First-principles data

crystal  symmetry  theory  result
orthorhombic W2RhB2  Immm  r2SCAN  5d-projected electron count per W site in the occupied bands 4.9; tungsten 5d band centre (filled states only, Fermi level at zero) -3.68 eV; 4d-projected electron count per Rh site in the occupied bands 8.1; rhodium 4d band centre (filled states only, Fermi level at zero) -4.07 eV; 2p-projected electron count per B site in the occupied bands 2.6; boron 2p band centre (filled states only, Fermi level at zero) -5.35 eV
tetragonal LaV4Fe8  I4/mmm  r2SCAN  3d-projected electron count per Fe site in the occupied bands 6.7; iron 3d band centre (filled states only, Fermi level at zero) -2.66 eV
tetragonal LaEuPd4Si4  P4/mmm  r2SCAN  5d-projected electron count per La site in the occupied bands 2.2; lanthanum 5d band centre (filled states only, Fermi level at zero) -2.60 eV; 4f-projected electron count per La site in the occupied bands 0.2; lanthanum 4f band centre (filled states only, Fermi level at zero) -2.31 eV; 5d-projected electron count per Eu site in the occupied bands 1.8; europium 5d band centre (filled states only, Fermi level at zero) -3.21 eV
tetragonal La2SeSF2  P4mm  r2SCAN  5d-projected electron count per La site in the occupied bands 1.4; DOS-weighted average of E − E_VBM over occupied La 5d states -3.35 eV; 4f-projected electron count per La site in the occupied bands 0.2; DOS-weighted average of E − E_VBM over occupied La 4f states -2.09 eV; 4p-projected electron count per Se site in the occupied bands 4.5; DOS-weighted average of E − E_VBM over occupied Se 4p states -1.39 eV
tetragonal NdCu4Al8  I4/mmm  r2SCAN  5d-projected electron count per Nd site in the occupied bands 2.8; neodymium 5d band centre (filled states only, Fermi level at zero) -2.86 eV; 3d-projected electron count per Cu site in the occupied bands 9.7; copper 3d band centre (filled states only, Fermi level at zero) -4.32 eV; 3p-projected electron count per Al site in the occupied bands 2.3; aluminum 3p band centre (filled states only, Fermi level at zero) -4.34 eV
monoclinic Zr3Pd4Bi4  Pm  r2SCAN  4d-projected electron count per Zr site in the occupied bands 3.0; zirconium 4d band centre (filled states only, Fermi level at zero) -2.34 eV; 4d-projected electron count per Pd site in the occupied bands 9.3; palladium 4d band centre (filled states only, Fermi level at zero) -3.45 eV; 6s-projected electron count per Bi site in the occupied bands 1.7; bismuth 6s band centre (filled states only, Fermi level at zero) -11.42 eV
orthorhombic LaNpN3  Imma  r2SCAN  5d-projected electron count per La site in the occupied bands 1.3; DOS-weighted average of E − E_VBM over occupied La 5d states -2.68 eV; 4f-projected electron count per La site in the occupied bands 0.2; DOS-weighted average of E − E_VBM over occupied La 4f states -1.88 eV; 6d-projected electron count per Np site in the occupied bands 1.9; DOS-weighted average of E − E_VBM over occupied Np 6d states -3.40 eV
CaY2Te4  Cmcm  r²SCAN+rVV10  4d-projected electron count per Y site in the occupied bands 1.8; 5s-projected electron count per Te site in the occupied bands 1.7; DOS-weighted average of E − E_VBM over occupied Te 5s states -10.60 eV; 5p-projected electron count per Te site in the occupied bands 4.8; DOS-weighted average of E − E_VBM over occupied Te 5p states -2.16 eV
tetragonal Ba2Pd4AuGa3  P-4m2  r2SCAN  4s-projected electron count per Ga site in the occupied bands 1.4; gallium 4s band centre (filled states only, Fermi level at zero) -6.26 eV; 4p-projected electron count per Ga site in the occupied bands 2.2; gallium 4p band centre (filled states only, Fermi level at zero) -2.64 eV
trigonal LiInSnCl6  P-31c  r²SCAN+rVV10  5s-projected electron count per In site in the occupied bands 0.8; DOS-weighted average of E − E_VBM over occupied In 5s states -7.18 eV; 5p-projected electron count per In site in the occupied bands 1.4; 5s-projected electron count per Sn site in the occupied bands 1.9; DOS-weighted average of E − E_VBM over occupied Sn 5s states -4.53 eV; 5p-projected electron count per Sn site in the occupied bands 1.2
triclinic Nb3S5  P1  r2SCAN  4d-projected electron count per Nb site in the occupied bands 4.1; 3p-projected electron count per S site in the occupied bands 4.4; sulfur 3p band centre (filled states only, Fermi level at zero) -4.27 eV
o-YMnO3  -  r²SCAN+U  4d-projected electron count per Y site in the occupied bands 1.2; DOS-weighted average of E − E_VBM over occupied Y 4d states -4.31 eV; 3d-projected electron count per Mn site in the occupied bands 4.9; DOS-weighted average of E − E_VBM over occupied Mn 3d states -4.24 eV; 2p-projected electron count per O site in the occupied bands 5.0; DOS-weighted average of E − E_VBM over occupied O 2p states -3.81 eV
MnGaSe3  Cmc21  r²SCAN+rVV10  3d-projected electron count per Mn site in the occupied bands 5.3; manganese 3d band centre (filled states only, Fermi level at zero) -3.66 eV; 4s-projected electron count per Ga site in the occupied bands 1.0; gallium 4s band centre (filled states only, Fermi level at zero) -7.81 eV; 4p-projected electron count per Ga site in the occupied bands 1.8; 4p-projected electron count per Se site in the occupied bands 4.6
monoclinic Eu5Pt2  C2/c  r2SCAN  5d-projected electron count per Eu site in the occupied bands 1.5; europium 5d band centre (filled states only, Fermi level at zero) -1.95 eV; 4f-projected electron count per Eu site in the occupied bands 6.8; europium 4f band centre (filled states only, Fermi level at zero) -0.46 eV; 5d-projected electron count per Pt site in the occupied bands 9.0; platinum 5d band centre (filled states only, Fermi level at zero) -3.25 eV
tetragonal AgCuHgGeSe4  I-4  r²SCAN+rVV10  4s-projected electron count per Ge site in the occupied bands 1.3; germanium 4s band centre (filled states only, Fermi level at zero) -10.09 eV; 4p-projected electron count per Ge site in the occupied bands 2.2; 4p-projected electron count per Se site in the occupied bands 4.7; selenium 4p band centre (filled states only, Fermi level at zero) -3.42 eV
monoclinic NaTlYCl5  C2/c  r²SCAN+rVV10  6s-projected electron count per Tl site in the occupied bands 2.0; DOS-weighted average of E − E_VBM over occupied Tl 6s states -2.75 eV; 6p-projected electron count per Tl site in the occupied bands 0.7; 4d-projected electron count per Y site in the occupied bands 1.6; 3p-projected electron count per Cl site in the occupied bands 5.5; DOS-weighted average of E − E_VBM over occupied Cl 3p states -1.55 eV
orthorhombic C12H8Cl2CoN4  Fdd2  r²SCAN+rVV10  1s-projected electron count per H site in the occupied bands 0.6; DOS-weighted average of E − E_VBM over occupied H 1s states -6.63 eV; 3p-projected electron count per Cl site in the occupied bands 5.6; DOS-weighted average of E − E_VBM over occupied Cl 3p states -2.50 eV
monoclinic K3As2Te4  C2/c  r²SCAN+rVV10  3p-projected electron count per K site in the occupied bands 6.0; potassium 3p band centre (filled states only, Fermi level at zero) -14.09 eV; 4s-projected electron count per As site in the occupied bands 1.8; arsenic 4s band centre (filled states only, Fermi level at zero) -11.25 eV; 4p-projected electron count per As site in the occupied bands 3.2; arsenic 4p band centre (filled states only, Fermi level at zero) -4.07 eV
trigonal Ba3ZnTe2O9  P-3m1  r2SCAN  5p-projected electron count per Te site in the occupied bands 1.5; tellurium 5p band centre (filled states only, Fermi level at zero) -7.32 eV; 2p-projected electron count per O site in the occupied bands 5.0; oxygen 2p band centre (filled states only, Fermi level at zero) -4.49 eV
tetragonal NiPdSb  P4/nmm  r2SCAN  5p-projected electron count per Sb site in the occupied bands 3.4; antimony 5p band centre (filled states only, Fermi level at zero) -4.38 eV
PdHf3S6  R-3  r2SCAN  4d-projected electron count per Pd site in the occupied bands 9.2; palladium 4d band centre (filled states only, Fermi level at zero) -2.24 eV; 5d-projected electron count per Hf site in the occupied bands 2.7; 3p-projected electron count per S site in the occupied bands 4.6; sulfur 3p band centre (filled states only, Fermi level at zero) -4.11 eV
rhombohedral CaPdZnGa  R3m  r2SCAN  4p-projected electron count per Ga site in the occupied bands 3.0; gallium 4p band centre (filled states only, Fermi level at zero) -2.52 eV
monoclinic Ba6RhZn2  P2_1/c  r2SCAN  5p-projected electron count per Ba site in the occupied bands 6.0; barium 5p band centre (filled states only, Fermi level at zero) -14.37 eV; 4d-projected electron count per Rh site in the occupied bands 9.1; rhodium 4d band centre (filled states only, Fermi level at zero) -2.06 eV; 3d-projected electron count per Zn site in the occupied bands 10; zinc 3d band centre (filled states only, Fermi level at zero) -7.33 eV
rhombohedral ordered Sr0.5Ca0.5Se  R-3m  r²SCAN+rVV10  4p-projected electron count per Se site in the occupied bands 5.5; DOS-weighted average of E − E_VBM over occupied Se 4p states -1.37 eV
orthorhombic Ho2NiSn6  Cmmm  r2SCAN  5p-projected electron count per Sn site in the occupied bands 2.7; tin 5p band centre (filled states only, Fermi level at zero) -3.09 eV
monoclinic LaCoAl11  C2/m  r2SCAN  5d-projected electron count per La site in the occupied bands 2.5; lanthanum 5d band centre (filled states only, Fermi level at zero) -2.74 eV; 4f-projected electron count per La site in the occupied bands 0.2; lanthanum 4f band centre (filled states only, Fermi level at zero) -1.26 eV; 3d-projected electron count per Co site in the occupied bands 8.1; cobalt 3d band centre (filled states only, Fermi level at zero) -1.91 eV
tetragonal ZrPd14Au  P4/mmm  r2SCAN  4d-projected electron count per Zr site in the occupied bands 2.7; zirconium 4d band centre (filled states only, Fermi level at zero) -3.22 eV; 4d-projected electron count per Pd site in the occupied bands 9.3; palladium 4d band centre (filled states only, Fermi level at zero) -2.49 eV; 5d-projected electron count per Au site in the occupied bands 9.7; gold 5d band centre (filled states only, Fermi level at zero) -4.18 eV
tetragonal Sc5Ni4In  P4/mmm  r2SCAN  3d-projected electron count per Sc site in the occupied bands 1.9; scandium 3d band centre (filled states only, Fermi level at zero) -2.12 eV; 3d-projected electron count per Ni site in the occupied bands 8.9; nickel 3d band centre (filled states only, Fermi level at zero) -2.13 eV; 5s-projected electron count per In site in the occupied bands 1.2; indium 5s band centre (filled states only, Fermi level at zero) -5.80 eV
La2YSn7  Cmmm  r2SCAN  5d-projected electron count per La site in the occupied bands 2.3; lanthanum 5d band centre (filled states only, Fermi level at zero) -2.02 eV; 4f-projected electron count per La site in the occupied bands 0.1; lanthanum 4f band centre (filled states only, Fermi level at zero) -1.38 eV; 4d-projected electron count per Y site in the occupied bands 2.3; yttrium 4d band centre (filled states only, Fermi level at zero) -2.47 eV
orthorhombic Rb2LiBaBr5  Cmc2_1  r²SCAN+rVV10  4p-projected electron count per Rb site in the occupied bands 6.0; DOS-weighted average of E − E_VBM over occupied Rb 4p states -8.85 eV; 5p-projected electron count per Ba site in the occupied bands 6.0; DOS-weighted average of E − E_VBM over occupied Ba 5p states -11.19 eV; 4p-projected electron count per Br site in the occupied bands 5.8; DOS-weighted average of E − E_VBM over occupied Br 4p states -0.90 eV
C16H14N3O4Re  P21  r²SCAN+rVV10  2p-projected electron count per C site in the occupied bands 2.6; DOS-weighted average of E − E_VBM over occupied C 2p states -5.86 eV; 2p-projected electron count per O site in the occupied bands 4.5; DOS-weighted average of E − E_VBM over occupied O 2p states -5.73 eV
tetragonal In4As3Se  I-42m  r²SCAN+rVV10  5s-projected electron count per In site in the occupied bands 1.1; indium 5s band centre (filled states only, Fermi level at zero) -6.91 eV; 5p-projected electron count per In site in the occupied bands 1.6; 4s-projected electron count per As site in the occupied bands 1.5; arsenic 4s band centre (filled states only, Fermi level at zero) -12.01 eV; 4p-projected electron count per As site in the occupied bands 3.7